Formula & Space group & System & Functional & Remark & Result \\
\hline
Ag2InGaTe4 & Ama2 & - & DFT (PBE) & - & average DOS within approximately ±0.4 eV of the Fermi level 0.197 states/eV per atom; energy relative to the I-4 ordering 46.37 meV/atom \\
NbSi3C4 & P3m1 & - & SCAN & doubtful: the average over energy may be far from the value at the Fermi level itself, and can even change the other way & average DOS within approximately ±0.4 eV of the Fermi level 0.164 states/eV per atom \\
orthorhombic LaO3Ti & - & - & DFT (PBEsol) & doubtful: the average over energy may be far from the value at the Fermi level itself, and can even change the other way & average DOS within approximately ±0.4 eV of the Fermi level 0.431 states/eV per atom \\
MoPt2Si3 & Pmc21, no. 26 & - & LDA (VWN) & - & average DOS within approximately ±0.4 eV of the Fermi level 0.212 states/eV per atom \\
CuLiSb6Zr4 & I-42m, no. 121 & -3% [110] uniaxial strain & vdW-DF-cx & - & average DOS within approximately ±0.4 eV of the Fermi level 0.556 states/eV per atom; axial stress under uniaxial loading (tensile positive) -2.344 GPa \\
HfO8Ti2W & Pm, no. 6 & - & r2SCAN meta-GGA & - & average DOS within approximately ±0.4 eV of the Fermi level 0.467 states/eV per atom \\
Mo3ReS6Se2 & P3m1, no. 156 & - & PBE+D3(BJ) & - & average DOS within approximately ±0.4 eV of the Fermi level 0.248 states/eV per atom \\
Al3C5Ta3 & P63/mmc, no. 194 & - & DFT (PBEsol) & - & average DOS within approximately ±0.4 eV of the Fermi level 0.258 states/eV per atom \\
NbMo2WS8 & P-6m2 & - & vdW-DF-cx & doubtful & average DOS within approximately ±0.4 eV of the Fermi level 0.191 states/eV per atom \\
HfTaTiVSi8 & Cm & - & DFT (PBEsol) & - & average DOS within approximately ±0.4 eV of the Fermi level 0.452 states/eV per atom \\
MoS2Se2Ti & P3m1, no. 156 & - & GFN1-xTB (tight binding) & doubtful: it relaxed to a cell whose proportions differ from the given one's by over 8% & average DOS within approximately ±0.4 eV of the Fermi level 0.451 states/eV per atom \\
SSeSn2Te2 & P3m1, no. 156 & - & DFT (PBE) & - & average DOS within approximately ±0.4 eV of the Fermi level 0.404 states/eV per atom \\
Co2NiRu2Si10 & Cm, no. 8 & +3% (001) biaxial strain & DFT (PBEsol) & - & average DOS within approximately ±0.4 eV of the Fermi level 0.377 states/eV per atom; E_strain 11.32 meV/atom; average in-plane normal stress (+ tensile, − compressive) 4.701 GPa \\
Ca4NbS8Sb & C2/m, no. 12 & - & DFT (PBE) & doubtful: the average over energy may be far from the value at the Fermi level itself, and can even change the other way & average DOS within approximately ±0.4 eV of the Fermi level 0.205 states/eV per atom \\
MoS8TaW2 & Pmm2, no. 25 & shear strain of +2.25% between the [100] and [001] directions & r2SCAN+D3(BJ) & - & average DOS within approximately ±0.4 eV of the Fermi level 0.200 states/eV per atom; E_strain 2.525 meV/atom; shear stress 1.979 GPa \\
CdZnWO4 & Pmc21 & - & r2SCAN+rVV10 & doubtful & average DOS within approximately ±0.4 eV of the Fermi level 0.366 states/eV per atom \\